Calculated properties

RPBE gives a single Ir adatom at a close-packed step of Mo(110) an E_step − E_terrace (adatom at the lower step edge) of -0.218 eV.

DFT-PBEsol gives a single Cu adatom at a B step (with a triangular microfacet), with Co in every second site of its edge, of Cu(111) (remark: the added element's arrangement is assumed) an E_step − E_terrace (adatom at the lower step edge) of -0.790 eV.

DFT-PBEsol gives a single Ir adatom at a B step (with a triangular microfacet) of Rh(111) (remark: the adatom is metastable, as it's lower once it enters or rearranges the surface) an E_step − E_terrace (adatom at the lower step edge) of -1.331 eV.

r2SCAN+rVV10 gives a single Ru adatom at a B step of stepped Ru(0001) (triangular microfacet, every third step-edge site being In) (remark: the adatom is metastable, as it's lower once it enters or rearranges the surface; the program warned about an electronic state; functionals disagree on its spin; the slab's magnetism may be an artefact; the added element's arrangement is assumed) an E_step − E_terrace (adatom at the lower step edge) of -0.611 eV.

RPBE gives a lone iridium adatom at an A step on Ir(111) whose edge has nickel in every second site (remark: the adatom is metastable, as it's lower once it enters or rearranges the surface; the added element's arrangement is assumed) an E_step − E_terrace (adatom at the lower step edge) of -1.062 eV.

RPBE predicts that a lone aluminum adatom at an A step on Al(111) whose edge has silicon in every second site (remark: the adatom is metastable, as it's lower once it enters or rearranges the surface; the added element's arrangement is assumed) has an E_step − E_terrace (adatom at the lower step edge) of -0.511 eV.

RPBE predicts that a Pd monomer at a close-packed step on W(110) has an E_step − E_terrace (adatom at the lower step edge) of -0.134 eV.